Cs₂KSbF₆ (space group #225); PBEsol; average volume per atom: 21.1 A^3/atom
ZnTe (zinc telluride) (space group #181), +1.5% [0001] uniaxial strain; PBEsol; theoretical lowest direct bandgap: 0.580 eV; vs experimental value: unstrained ZnTe (zincblende, F-43m): band gap 2.28 eV (300 K)
LuSc₃C₂Cl₄ (space group #6); LAK (remark: doubtful: it includes the strain energy of another functional's geometry); formation enthalpy: -1.82 eV per atom
GaGe (space group #36); optB88-vdW; theoretical energy gap: 0.00 eV
Ti₄RuCu₃ (space group #99); LDA; average DOS within approximately ±0.2 eV of the Fermi level: 0.893 states/eV per atom
B2 TiCo (space group #221), shear strain of +4.5% between the [001] and [110] directions; PBEsol; net magnetization: 0.39 μB per atom
SrCaSb (space group #139); PBEsol; average volume per atom: 33.4 A^3/atom
InAl₃AsSb₃ (space group #8), ε_biax = +3% in the (001) plane, all other strains zero; HSE06; wavenumber of the lowest-lying optical phonon at the Brillouin zone centre (negative if imaginary): 48.80 cm-1
Ca₂SF₂ (space group #164), shear strain of +3% between the [0001] and [11̄00] directions; r2SCAN; static dielectric constant ε0: 8.7
LiMgIrSn (space group #216); PBEsol; Debye temperature derived from elastic moduli: 313.0 K
KIF₂ (space group #194), +1.5% (101̄0) biaxial strain; LDA+SOC; average volume per atom: 23.7 A^3/atom
Ti₄Mn (space group #87), fixed Ti₄Mo cell; PBEsol; wavenumber of the lowest-lying optical phonon at the Brillouin zone centre (negative if imaginary): 49.43 cm-1